r²SCAN run on La interstitial in a-Nb2O5, charge +3, Fermi level at mid-gap, mean over cells' lowest sites (remark: not checked against measurements; a learned potential made the glass; the glass settled further in some cells) finished: solution energy referenced to bulk La = -8.82 eV, solution energy (atomic La reference) = -12.75 eV
r²SCAN run on TiB2 [P6/mmm], Be on Ti's site, rich limits set by the pure elements or spontaneous vacancies, ignoring other compounds (remark: not checked against measurements; may not be converged with the cell's size) finished: solution energy of Be under Ti-rich conditions, relative to bulk Be = 4.40 eV, solution energy of Be under B-rich conditions, relative to bulk Be = 1.03 eV
r²SCAN on r²SCAN+rVV10 geometries run on amorphous GeS2, one Kr atom, at one cell's lowest site, centred 3.19 Å from the nearest atom of the undisturbed glass, closest contact Kr to Ge 3.41 Å (remark: not checked against measurements; a learned potential made the glass) finished: dissolution energy (referenced to the free gas, negative if favorable) = 0.08 eV
r²SCAN+rVV10 run on glassy Y2O3, one Ar atom, at one cell's lowest site, centred 1.41 Å from the nearest atom of the undisturbed glass, closest contact Ar to Y 2.78 Å (remark: not checked against measurements; a learned potential made the glass; bonds of the glass change) finished: dissolution energy (referenced to the free gas, negative if favorable) = 1.30 eV, ZPE correction to E_sol = 0.03 eV
r²SCAN run on ScAl [Pm-3m], gallium at the scandium position (Ga(Sc)), rich limits set by the pure elements or spontaneous vacancies, ignoring other compounds (remark: not checked against measurements) finished: solution energy of Ga under Sc-rich conditions, relative to bulk Ga = 1.19 eV, solution energy of Ga under Al-rich conditions, relative to bulk Ga = 0.21 eV
RPBE on r²SCAN geometries run on molybdenum disilicide [I4/mmm], vanadium at the silicon position (remark: not checked against measurements; may not be converged with the cell's size) finished: defect formation energy of dissolved V, chemical potentials fixed by bulk V and bulk Si = 1.79 eV
RPBE on rescaled r²SCAN geometries run on TiTaN2 [I41/amd], H at a vacancy trap on the Ti sublattice, H next to 1 N, host N displaced off the lattice sites, including the vacancy's formation, H taken from H2 gas, removed Ti referred to the pure element (remark: not checked against measurements; the real crystal is probably full of vacancies, unlike this ideal one) finished: solution energy E_sol excluding zero-point energy = 2.16 eV, zero-point-corrected dissolution energy (zero-point term from r²SCAN) = 2.37 eV
r²SCAN run on scandium trialuminide [Pm-3m], Br at a vacancy trap on the Al sublattice, Br next to 4 Sc and 8 Al, including the vacancy's formation, Br taken from HBr with release of H2, removed Al referred to the pure element (remark: not checked against measurements) finished: solution energy E_sol excluding zero-point energy = 2.62 eV, ZPE-corrected solution energy = 2.61 eV
RPBE on r²SCAN geometries run on tungsten mononitride [Pm-3m], iridium at the tungsten position (Ir(W)) (remark: not checked against measurements) finished: defect formation energy of dissolved Ir, chemical potentials fixed by bulk Ir and bulk W = 2.13 eV
optB86b-vdW on r²SCAN geometries run on titanium disilicide [Cmcm], vanadium at the silicon position, the lowest of the inequivalent sites, rich limits set by the pure elements or spontaneous vacancies, ignoring other compounds (remark: not checked against measurements) finished: solution energy of V under Ti-rich conditions, relative to bulk V = -0.20 eV, solution energy of V under Si-rich conditions, relative to bulk V = 0.64 eV
RPBE on r²SCAN geometries run on TiAlN2 [I41/amd], Re on Al's site, an ordered alloy (remark: not checked against measurements) finished: defect formation energy of dissolved Re, chemical potentials fixed by bulk Re and bulk Al = 2.49 eV
PBEsol on r²SCAN geometries run on IrO2 [P42/mnm], La on Ir's site, rich limits set by the pure elements or spontaneous vacancies, ignoring other compounds (remark: not checked against measurements) finished: solution energy of La under Ir-rich conditions, relative to bulk La = -3.68 eV, solution energy of La under O-rich conditions, relative to bulk La = -6.33 eV